DFT results

Pb<sub>2</sub>ZrTiO<sub>6</sub> (lead zirconate titanate 50/50) (R3m), Cl<sub>O</sub>, at the 9b lattice site, whose 1 titanium and 1 zirconium neighbours lie at a mean distance of 2.05 Å, chemical potentials fixed at their elemental values | r2SCAN with HSE06 band edges (remark: not converged with the cell's size; not checked against measurements) | formation energy with Fermi level in mid gap: 2.10 eV | most stable charge with Fermi level in mid gap: 1 e
wurtzite indium mononitride, Cu<sub>i</sub>, μ<sub>i</sub> = μ<sub>i</sub>(pure element) for every species | rev-vdW-DF2 with HSE06 band edges (remark: an unsure finite-size correction; a lower state may be missing; not checked against measurements) | formation energy with Fermi level in mid gap: 1.34 eV | most stable charge with Fermi level in mid gap: 1 e
sellaite (magnesium difluoride), S<sub>F</sub>, μ<sub>i</sub> = μ<sub>i</sub>(pure element) for every species | hybrid DFT (HSE06) (remark: not checked against measurements) | formation energy with Fermi level in mid gap: 7.30 eV | most stable charge with Fermi level in mid gap: 0.00 e | formation energy with Fermi level at valence band top (charge +4): -1.95 eV | formation energy with Fermi level at valence band top (charge +3): -1.26 eV | formation energy with Fermi level at valence band top (charge +2): 1.42 eV | formation energy with Fermi level at valence band top (charge +1): 4.20 eV
2H-tungsten(IV) sulfide (P6<sub>3</sub>/mmc), Co<sub>i</sub>, μ<sub>i</sub> = μ<sub>i</sub>(pure element) for every species | r2SCAN+rVV10 with HSE06 band edges (remark: a lower state may be missing; not checked against measurements) | formation energy with Fermi level in mid gap: 1.54 eV | most stable charge with Fermi level in mid gap: 0.00 e
o-hafnium dioxide (Pca2<sub>1</sub>), Na<sub>i</sub>, μ<sub>i</sub> = μ<sub>i</sub>(pure element) for every species | hybrid DFT (HSE06) (remark: a lower state may be missing; not checked against measurements) | formation energy with Fermi level in mid gap: 2.58 eV | most stable charge with Fermi level in mid gap: 1 e | formation energy with Fermi level at valence band top (charge +1): -0.46 eV
ferroelectric lithium metaniobate (R3c), Sb<sub>Nb</sub>, μ<sub>i</sub> = μ<sub>i</sub>(pure element) for every species | rev-vdW-DF2 with HSE06 band edges (remark: not checked against measurements) | formation energy with Fermi level in mid gap: 5.00 eV | most stable charge with Fermi level in mid gap: 0.00 e
ZrO2 (Pca21), Bi on Zr's site, with the pure elements as reservoirs | hybrid DFT (HSE06) (remark: a hybrid suits this metal reservoir poorly; not checked against measurements) | formation energy with Fermi level in mid gap: 8.04 eV | most stable charge with Fermi level in mid gap: -1 e | formation energy with Fermi level at valence band top (charge +1): 6.90 eV | formation energy with Fermi level at valence band top (charge -1): 10.80 eV
BN (F-43m), Zr on B's site, with the pure elements as reservoirs | hybrid DFT (HSE06) (remark: a hybrid suits this metal reservoir poorly; not checked against measurements) | formation energy with Fermi level in mid gap: 8.60 eV | most stable charge with Fermi level in mid gap: 1 e | formation energy with Fermi level at valence band top (charge +1): 5.71 eV
cubic dysprosium(III) oxide, Ta<sub>Dy</sub>, at the 24d position, 6 × O at ⟨d⟩ = 2.28 Å, all Δμ = 0 relative to the elements | rev-vdW-DF2 with HSE06 band edges (remark: the guest's 4f shell is frozen; not checked against measurements) | formation energy with Fermi level in mid gap: 0.63 eV | most stable charge with Fermi level in mid gap: 2 e
InAl7N8 (Cm), C on Al's site, an ordered alloy, on the 4b site with 4 N neighbours at a mean 1.89 Å, with the pure elements as reservoirs | hybrid DFT (HSE06) (remark: not checked against measurements) | formation energy with Fermi level in mid gap: 6.37 eV | most stable charge with Fermi level in mid gap: 1 e | formation energy with Fermi level at valence band top (charge +1): 4.09 eV | formation energy with Fermi level at valence band top (charge 0): 7.44 eV | formation energy with Fermi level at valence band top (charge -1): 11.35 eV
rutile titanium(IV) oxide, As<sub>i</sub>, μ<sub>i</sub> = μ<sub>i</sub>(pure element) for every species | rev-vdW-DF2 with HSE06 band edges (remark: a lower state may be missing; an unsure finite-size correction; not checked against measurements) | formation energy with Fermi level in mid gap: -0.59 eV | most stable charge with Fermi level in mid gap: 5 e
GeSi<sub>3</sub> (P-4m2), P<sub>Si</sub>, ordered alloy, 1c site coordinated by 4 Si (mean distance 2.36 Å), elemental reservoirs | hybrid DFT (HSE06) (remark: not checked against measurements) | formation energy with Fermi level in mid gap: -0.03 eV | most stable charge with Fermi level in mid gap: 1 e | formation energy with Fermi level at valence band top (charge +1): -0.49 eV